Simulation summary

Ba2La2MgTi3O12 [R-3m, No. 166] by HSE06 hybrid DFT → calculated band gap 3.9 eV
Mg3BiSb [P-1] by r2SCAN with spin–orbit coupling → valence spin splitting 0.00 meV, valence spin splitting coefficient α 0.00 eV Å, conduction spin splitting 0.00 meV, conduction spin splitting coefficient α 0.00 eV Å
Ca3Zn2Ga4 [C2/m, No. 12] by r2SCAN meta-GGA → field gradient Vzz (Zn) 6.10 ×10²¹ V/m², field gradient's asymmetry (Zn) 0.22, quadrupole coupling size (Zn) 18.0 MHz, highest NQR line (Zn) 5.35 MHz
CaLa5Zn6 [Cmmm, No. 65] by r2SCAN meta-GGA → net magnetic moment 0.1 μB per atom
NbFe5 [F-43m, No. 216] by r2SCAN meta-GGA → states at the Fermi level 0.60 per eV per atom
Sr2Pt3AuGe4 [P-4m2, No. 115] by r2SCAN meta-GGA → resistivity times mean free path along worst axis 43.8 ×10⁻¹⁶ Ω m²
Ni2PdAl3 [P4/mmm, No. 123] by r2SCAN meta-GGA → nearest neighbours (Ni–Al) 2.49 Å, nearest neighbours (Pd–Al) 2.63 Å
Bi4MgS7 [Cm, No. 8] by r2SCAN+rVV10 → electron mass (along b) 0.15 m_e, electron mass (along a) 0.25 m_e, electron mass (normal to the ab plane) 10 m_e
Fe2IrPt6 [Fmmm, No. 69] by r2SCAN meta-GGA → net magnetic moment 0.0 μB per atom
Hg3AsI3 [Pm, No. 6] by r2SCAN+rVV10 → energy above hull 36 meV/atom, cohesive energy 1.61 eV/atom, density 7.19 g/cm³, formation energy with spin-orbit coupling -0.228 eV/atom
Mn3Pd3Pt2 [Cmmm, No. 65] by r2SCAN meta-GGA → states at Fermi level with spin-orbit coupling 0.42 per eV per atom
Ba2B10O17 [P-1] by r2SCAN shifted to the HSE06 gap → refractive index at 589 nm (at 15° from b) 1.61, refractive index at 589 nm (at 26° from a) 1.64, refractive index at 589 nm (at 36° from c) 1.67